Calculated properties

Crystal, Space group, Case, Method, Result, observed
LiYAs, P4/nmm, -, PBE, density 4.78 g/cm³; energy above competing phases 9 meV/atom; cohesive energy 3.96 eV/atom; states at Fermi level 0.75 per eV per atom, -
YAsTe, Pnma, -, PBE, volume 25.5 Å³/atom, -
marcasite-type OsTe2, -, -, HSE06, calculated least direct gap 1.61 eV, -
Ba3Al2Si3, P-62c, -, r²SCAN, net moment 0.00 μB/atom, -
Ca2VO4, P4_2/ncm, -, HSE06, calculated band gap 2.44 eV, -
As2S3, Cm, -, r2SCAN+rVV10, density 3.17 g/cm³; energy above competing phases 33 meV/atom; cohesive energy 3.21 eV/atom, "As2S3 (monoclinic, P21/c): density 3.46 g/cm³ (298 K); As2S3 (phase not stated): cohesive energy 3.32 eV per atom (heats of formation)"
Na4TeO5, I4, -, DD-RSH-CAM with spin-orbit coupling, calculated band gap 5.99 eV, -
RhCu2, P-3m1, spin polarization neglected, r²SCAN, volume 12.4 Å³/atom, -
LaRhPb2, Cmcm, -, r²SCAN, density 10.78 g/cm³; energy above competing phases 0 meV/atom; cohesive energy 4.37 eV/atom; states at Fermi level 0.40 per eV per atom, -
CH3PCl3, P1, -, r2SCAN+D4, energy of formation -0.54 eV/atom, -
Cs3LiCd2Sn2, C2/m, -, HSE06, calculated band gap 0.54 eV, -
SnMo6S8, R-3, -, PBEsol, London penetration depth without defects 147 nm; coherence length without defects 14 nm; spread of the superconducting gap over the Fermi surface 14 %, -
Sn2AsP, P4/mmm, spin polarization neglected, r²SCAN, energy of formation -0.01 eV/atom, -
Co2FeO4, R-3m, -, r²SCAN, largest atomic moment 3.51 μB; magnetisation 0.00 T; size of the spin polarisation at Fermi level 100 %; lead of parallel spins over the best other order -70 meV per magnetic atom, "Co2FeO4 (spinel, Fd-3m): saturation moment per atom 0.14 μB (0 K)"
ZnAl3ZrN5, R3m, -, HSE06, calculated band gap 2.93 eV, -
V2B2As, R-3m, -, PBE, volume 10.7 Å³/atom, -